DFT results

1. MoMnTa8 in P-1, at 10 GPa: r²SCAN volume 16.3 Å³/atom
2. Ag5La in F-43m: r²SCAN electron-phonon coupling constant λ 0.222, electrons' mean free path at 300 K 9.888 nm